Computed values

optB86b-vdW gives NaBiPd2F8 [I422] a net magnetic moment μ of 0.00 μB/atom. DFT (r2SCAN) gives KPt2 [Fd-3m] a net magnetic moment μ of 0.00 μB/atom. DFT (r2SCAN) gives Mg3Al2N4 [C2/c] a net magnetic moment μ of 0.00 μB/atom. DFT (r2SCAN) predicts that Y2Ni12P7 [P-6] has a net magnetic moment μ of 0.00 μB/atom. DFT (r2SCAN) gives Ba6Rh2Ag [P-31m] (remark: the magnetic order is undecided) a net magnetic moment μ of 0.05 μB/atom. r2SCAN+U gives spinel ZnFe2O4 a net magnetic moment μ of 0.00 μB/atom. r2SCAN+U predicts that ZnMnSnO4 [P4122] has a net magnetic moment μ of 0.00 μB/atom. DFT (r2SCAN) predicts that InS [Pnnm] has a net magnetic moment μ of 0.00 μB/atom. r2SCAN+rVV10 gives NdOSe [Cmce] (remark: 4f moments left out) a net magnetic moment μ of 0.00 μB/atom. DFT (r2SCAN) predicts that NaFe3Al9 [C2/m] has a net magnetic moment μ of 0.41 μB/atom. DFT (r2SCAN) gives In2SbTe [P4/mmm] a net magnetic moment μ of 0.00 μB/atom. hybrid DFT (HSE06) gives CuGa2AsTe2 [I-4m2] a net magnetic moment μ of 0.00 μB/atom. DFT (r2SCAN) predicts that Fe7Ga [I4/mmm] has a net magnetic moment μ of 2.23 μB/atom. r2SCAN+rVV10 predicts that ScTe3 [P2_1/m] has a net magnetic moment μ of 0.00 μB/atom. hybrid DFT (HSE06) gives CuAlS2 [R-3m] a net magnetic moment μ of 0.00 μB/atom. DFT (r2SCAN) gives Bi2Ru2O7 [Fd-3m] a net magnetic moment μ of 0.00 μB/atom. DFT (r2SCAN) predicts that TbCuS2 [P2_1/c] (remark: 4f moments left out) has a net magnetic moment μ of 0.00 μB/atom. DFT (r2SCAN) predicts that AuGeTe [Pmn21] has a net magnetic moment μ of 0.00 μB/atom. r2SCAN+U+rVV10 gives delafossite CuRhO2 a net magnetic moment μ of 0.00 μB/atom. DFT (r2SCAN) predicts that Nd5CoTe2 [Pbam] (remark: 4f moments left out) has a net magnetic moment μ of 0.00 μB/atom. DFT (r2SCAN) predicts that MgRh2S4 [Fd-3m] has a net magnetic moment μ of 0.00 μB/atom. DFT (r2SCAN) predicts that Pd6AlSe2 [I4mm] has a net magnetic moment μ of 0.00 μB/atom. r2SCAN+rVV10 gives PtS2 [R-3m] a net magnetic moment μ of 0.00 μB/atom. DFT (r2SCAN) predicts that Rb2Cu2SnTe4 [Fmm2] has a net magnetic moment μ of 0.00 μB/atom. r2SCAN+rVV10 gives Ga2AlAs3 [I-4m2] a net magnetic moment μ of 0.00 μB/atom. DFT (r2SCAN) predicts that TlCu4S3 [P4/mmm] has a net magnetic moment μ of 0.00 μB/atom. DFT (r2SCAN) predicts that SrNi4Cu8 [I4/mmm] has a net magnetic moment μ of 0.00 μB/atom. DFT (r2SCAN) predicts that Ba5Co5O14 [P-3m1] has a net magnetic moment μ of 0.46 μB/atom. r2SCAN+rVV10 gives Na4WO5 [P-1] a net magnetic moment μ of 0.00 μB/atom. DFT (r2SCAN) predicts that LiLaTe2 [R-3m] has a net magnetic moment μ of 0.00 μB/atom. HSEsol gives Ca3Ti2O7 [Cmc21] a net magnetic moment μ of 0.00 μB/atom. r2SCAN+U+rVV10 predicts that CaMoO3 [Pnma] has a net magnetic moment μ of 0.00 μB/atom.